First-principles data

Calculations on the Cu + W system (two neutral atoms in free space) (lowest-energy spin-unrestricted solution found) with scalar-relativistic MP2 (remark: less sure, as one determinant describes the pair poorly; unlike r2SCAN's) yield a number of unpaired electrons (n_α − n_β) at r = 1 Å of 5.